formula; symmetry; system; method; remark; result
Zn4B6O13; I-43m, no. 217; substitutional F on the O site (FO), at (0.14, 0.14, 0.42), Wyckoff 24g, synthesis conditions most conducive to this defect; r2SCAN with HSE06 band edges; -; "energy of formation for net charge +1 with the electron chemical potential at the VBM -2.69 eV; energy of formation for net charge -1 with the electron chemical potential at the VBM 7.30 eV"
BiInTeS2; P21/m, no. 11; substitutional Ni on the In site (NiIn), under the most favorable growth conditions for the defect; r2SCAN+rVV10 with HSE06 band edges; further charges may be stable; energy of formation for net charge -3 with the electron chemical potential at the VBM 4.86 eV
Mg3ZnO4; Cmmm; Mg vacancy, site 2a at 0 0 0, in the growth that favours it most; r2SCAN with HSE06 band edges; -; "energy of formation for net charge +2 with the electron chemical potential at the VBM 3.38 eV; energy of formation for net charge -1 with the electron chemical potential at the VBM 4.52 eV; energy of formation for net charge -2 with the electron chemical potential at the VBM 6.21 eV"
SrAgAsO4; Cmcm, no. 63; Sr-on-Ag antisite (SrAg), chemical potential limit: equilibrium with host decomposition phases; r2SCAN with HSE06 band edges; -; "energy of formation for net charge +1 with the electron chemical potential at the VBM -0.70 eV; energy of formation for net charge 0 with the electron chemical potential at the VBM 2.37 eV; energy of formation for net charge -1 with the electron chemical potential at the VBM 5.88 eV"
wurtz-stannite Cu2HgSiSe4; -; substitutional Li on the Hg site (LiHg), under the most favorable growth conditions for the defect; r2SCAN with HSE06 band edges; -; "energy of formation for net charge 0 with the electron chemical potential at the VBM 0.60 eV; energy of formation for net charge -1 with the electron chemical potential at the VBM 0.64 eV"
barium tellurite; P21/m, no. 11; substitutional Cl on the O site (ClO), 2e position (0.85, 0.25, 0.89), grown under conditions most conducive to this defect; r2SCAN with HSE06 band edges; further charges may be stable; energy of formation for net charge +1 with the electron chemical potential at the VBM -1.08 eV
Na3BP2; P21/c; Ni on Na's site, site 4e at 0.26 0.71 0.18, in the growth that favours it most; r2SCAN with HSE06 band edges; -; "energy of formation for net charge +3 with the electron chemical potential at the VBM 1.99 eV; energy of formation for net charge +2 with the electron chemical potential at the VBM 1.35 eV; energy of formation for net charge +1 with the electron chemical potential at the VBM 1.19 eV; energy of formation for net charge 0 with the electron chemical potential at the VBM 1.98 eV; energy of formation for net charge -1 with the electron chemical potential at the VBM 3.60 eV; energy of formation for net charge -2 with the electron chemical potential at the VBM 6.40 eV"
Mg2(BO3)F; Pnma, no. 62; F vacancy defect (VF), under the most favorable growth conditions for the defect; r2SCAN with HSE06 band edges; further charges may be stable; "energy of formation for net charge +1 with the electron chemical potential at the VBM -2.08 eV; energy of formation for net charge 0 with the electron chemical potential at the VBM 2.14 eV; energy of formation for net charge -1 with the electron chemical potential at the VBM 7.34 eV"